Simulation summary

## the reaction MoCp(CO)2(NO)* → Mo(CO)2(NO)* + (Cp)* on Mo(111)
optB88-vdW//rev-vdW-DF2 results
remark: the same calculation in rev-vdW-DF2 missed its lab check; an adsorbate's ring lies on the surface, and has nearly left its metal; it probably has a faster way to split
activation energy from the adsorbed reactant: 0.71 eV

## SiF<sub>2</sub>CH<sub>3</sub>* dissociation into CH<sub>3</sub>* and SiF<sub>2</sub>* on Pt(111)
r²SCAN+rVV10//rev-vdW-DF2 results
remark: the same calculation in rev-vdW-DF2 missed its lab check
activation energy from the adsorbed reactant: 0.44 eV

## dissociation of adsorbed (CH3)2NNH2 to adsorbed N(CH3)2 and NH2 on the Ir(111) surface with CH2CHCH2 preadsorbed at a coverage of 2.9 nm⁻², A = 1.03 nm²
optB88-vdW//rev-vdW-DF2 results
remark: the same calculation in rev-vdW-DF2 missed its lab check on clean surfaces' barriers; the layer rearranges into a higher form than its reference, and a lower one may exist
activation energy from the adsorbed reactant: 0.23 eV
TS energy shift, covered minus clean surface, gas-referenced: 0.83 eV

## reaction Ru(tmm)(CO)3* → Ru(CO)3* + tmm* on Ru(10-15) precovered with 8.9 CO per nm², 1.69 nm² cell, tmm: trimethylenemethane
r²SCAN+rVV10//rev-vdW-DF2 results
remark: the same calculation in rev-vdW-DF2 missed its lab check on clean surfaces' barriers; an adsorbed state may be short-lived; the saddle has no imaginary mode on a rigid slab
activation energy from the adsorbed reactant: 0.84 eV

## CH<sub>3</sub>C(CH<sub>3</sub>)N* → CH<sub>3</sub>C(CH<sub>2</sub>)N* + H* on the Al-terminated NiAl(100) surface
r²SCAN+rVV10//rev-vdW-DF2 results
remark: the same calculation in rev-vdW-DF2 missed its lab check
activation energy from the adsorbed reactant: 1.00 eV

## adsorbed CH<sub>3</sub>CH<sub>2</sub>OH → adsorbed CH<sub>3</sub>CHOH + adsorbed H on Rh(111) bearing 2.5 Me-amd ligands per nm², 1.57 nm² cell, Me-amd: N,N'-dimethylacetamidinate
rev-vdW-DF2 results
remark: this method missed its lab check on clean surfaces' barriers
activation energy from the adsorbed reactant: 0.79 eV
activation energy of the reverse reaction from the separately adsorbed products: 0.80 eV

## SiHF* → SiF* + H* on Si-terminated ZrSi<sub>2</sub>(021) (c < a < b)
optB88-vdW//rev-vdW-DF2 results
remark: the same calculation in rev-vdW-DF2 missed its lab check; the barrier may be too low, as DFT didn't follow the whole path
activation energy from the adsorbed reactant: 0.25 eV

## dissociation of adsorbed CH<sub>3</sub>OH into adsorbed CH<sub>2</sub>OH and H on the Hf/N-terminated HfN(100) surface
RPBE//rev-vdW-DF2 results
activation energy from the adsorbed reactant: 1.62 eV
apparent activation barrier, referenced to the gas-phase reactant: 1.31 eV

## bond cleavage in Ti(CH<sub>3</sub>)Cl<sub>3</sub>* giving Ti(CH<sub>3</sub>)Cl<sub>2</sub>* + Cl* on Si-terminated C54-TiSi<sub>2</sub>(111) after preadsorption of 17.6 H atoms nm⁻², surface cell area 1.36 nm²
RPBE//rev-vdW-DF2 results
remark: the surface itself rearranges; the layer rearranges into a higher form than its reference, and a lower one may exist; it may split as it lands; the layer has a lower arrangement that the search missed; the barrier may be far too high, as the path may not begin at the reactant's lowest pose; the saddle has no imaginary mode on a rigid slab; the search may have missed a lower arrangement of the layer; may include a further rebuilding of the surface; the reactant is unbound in this method, so this means little
activation energy from the adsorbed reactant: 0.20 eV

## reaction Cu(dmap)2* → Cu(CH3N(CH3)CH2C(CH3)O)(dmap)* + H* on Al/Cu-terminated η2-CuAl(001) (axes b < c < a), dmap: 1-dimethylamino-2-propoxide
rev-vdW-DF2 results
remark: this method missed its lab check; it probably has a faster way to split
activation energy from the adsorbed reactant: 1.88 eV
apparent activation barrier, referenced to the gas-phase reactant: -3.13 eV

## reaction Ni(CH3CH(CH2)NC(CH3)NCH(CH3)CH3)* → Ni* + CH3CH(CH2)NC(CH3)NCH(CH3)CH3* on Ni/Si-terminated NiSi(010) (axes b < a < c)
r²SCAN+rVV10//rev-vdW-DF2 results
remark: the same calculation in rev-vdW-DF2 missed its lab check; the barrier may be too low, as DFT didn't follow the whole path
activation energy from the adsorbed reactant: 1.34 eV

## reaction Al(Me-amd)(C2H5)2* → Al(C2H5)2* + Me-amd* on Al/Cu-terminated θ-CuAl2(101), Me-amd: N,N'-dimethylacetamidinate
optB88-vdW//rev-vdW-DF2 results
remark: the same calculation in rev-vdW-DF2 missed its lab check; the top lies below the separated reactants or products
activation energy from the adsorbed reactant: 0.19 eV
apparent activation barrier, referenced to the gas-phase reactant: -1.39 eV

## the reaction Si3H8* → SiH3SiH2SiH2* + H* on Si-terminated Mo3Si(110) precovered with 14.8 F per nm², 1.35 nm² cell
RPBE//rev-vdW-DF2 results
remark: the surface itself rearranges; the layer rearranges into a lower form than its reference; it may split as it lands; the layer has a lower arrangement that the search missed; counts from the reactant's rearranged layer; the top may be too high, as its layer is in a higher form than the reactant's; may include a further rebuilding of the surface; the reactant is unbound in this method, so this means little
activation energy from the adsorbed reactant: 1.30 eV

## the reaction AlBr2I* → AlBr2* + I* on Al-terminated D023-ZrAl3(110)
RPBE//rev-vdW-DF2 results
remark: the saddle is mainly another motion than the bond's breaking
activation energy from the adsorbed reactant: 0.03 eV
apparent activation barrier, referenced to the gas-phase reactant: -1.48 eV

## the reaction PH2* → PH* + H* on Cu(111)
RPBE//rev-vdW-DF2 results
activation energy from the adsorbed reactant: 0.64 eV

## surface step SiH<sub>3</sub>N(CH<sub>3</sub>)<sub>2</sub>* → N(CH<sub>3</sub>)<sub>2</sub>* + SiH<sub>3</sub>* on Si-terminated tetragonal MoSi<sub>2</sub>(112) with a preadsorbed Br coverage of 6.5 nm⁻², surface cell area 1.24 nm²
RPBE//rev-vdW-DF2 results
remark: the surface itself rearranges; the layer rearranges into a higher form than its reference, and a lower one may exist; the layer has a lower arrangement that the search missed; the barrier may be too high, as the path starts above the reactants' lowest state; the reactant is unbound in this method, so this means little
activation energy from the adsorbed reactant: 2.03 eV

## reaction Hf(MeCp)(CH3)* → Hf(MeCp)* + CH3* on Si-terminated HfSi(210) (axes b < c < a)
rev-vdW-DF2 results
remark: this method missed its lab check
activation energy from the adsorbed reactant: 1.41 eV

## step Al(N,N'-dimethylacetamidinate)I2* → AlI<sub>2</sub>* + N,N'-dimethylacetamidinate* on Al-terminated Ni<sub>2</sub>Al<sub>3</sub>(10-11), Me-amd: N,N'-dimethylacetamidinate
r²SCAN+rVV10//rev-vdW-DF2 results
remark: the same calculation in rev-vdW-DF2 missed its lab check; an adsorbate has partly split; only an estimate, as no saddle converged
activation energy from the adsorbed reactant: 1.53 eV

## the reaction Sc(Me-amd)3* → Sc(Me-amd)2* + Me-amd* on Al/Sc-terminated Al3Sc(111) precovered with 10.3 Sc per nm², 2.03 nm² cell, Me-amd: N,N'-dimethylacetamidinate
optB88-vdW//rev-vdW-DF2 results
remark: the same calculation in rev-vdW-DF2 missed its lab check on clean surfaces' barriers; the surface itself rearranges; the program warned about an electronic state
activation energy from the adsorbed reactant: 0.24 eV
apparent activation barrier, referenced to the gas-phase reactant: -7.07 eV
TS energy shift, covered minus clean surface, gas-referenced: -4.47 eV

## scission of surface-bound CH<sub>3</sub>N(CH)CHCH into surface-bound CH<sub>3</sub>NCH and C<sub>2</sub>H<sub>2</sub> on the Co/Si termination of CoSi<sub>2</sub>(110)
rev-vdW-DF2 results
remark: this method missed its lab check
activation energy from the adsorbed reactant: 0.88 eV

## reaction Ru(acac)2(CO)2* → Ru(CH3C(O)CC(CH3)O)(acac)(CO)2* + H* on Al-terminated RuAl(100) precovered with 4.3 C2H5 per nm², 1.61 nm² cell, acac: acetylacetonate
rev-vdW-DF2 results
remark: this method missed its lab check on clean surfaces' barriers
activation energy from the adsorbed reactant: 0.45 eV

## the reaction Al(CH3)Cl* → AlCl* + CH3* on Al-terminated Al3Ta(110) precovered with 9.3 C per nm², 1.4 nm² cell
optB88-vdW//rev-vdW-DF2 results
remark: the same calculation in rev-vdW-DF2 missed its lab check on clean surfaces' barriers; the surface itself rearranges; the layer rearranges into a higher form than its reference, and a lower one may exist; an adsorbed state may be short-lived; the layer has a lower arrangement that the search missed; the search may have missed a lower arrangement of the layer; may include a further rebuilding of the surface; only an estimate, as no saddle converged
activation energy from the adsorbed reactant: 0.37 eV

## Al(C2H5)2(Cp)(ads) → Al(C2H5)(Cp)(ads) + C<sub>2</sub>H<sub>5</sub>(ads) on RhAl(110) with Al/Rh termination
r²SCAN+rVV10//rev-vdW-DF2 results
remark: the same calculation in rev-vdW-DF2 missed its lab check; an adsorbate's ring lies on the surface, and has nearly left its metal
activation energy from the adsorbed reactant: 0.23 eV

## decomposition of surface-bound SiH<sub>3</sub>Cl to surface-bound SiH<sub>2</sub>Cl and H on Si-terminated PtSi(011) (b < a < c) bearing an Si precoverage of 15.8 per nm², surface cell area 1.58 nm²
rev-vdW-DF2 results
remark: this method missed its lab check on clean surfaces' barriers; the search may have missed a lower arrangement of the layer
activation energy from the adsorbed reactant: 0.58 eV
apparent activation barrier, referenced to the gas-phase reactant: 0.20 eV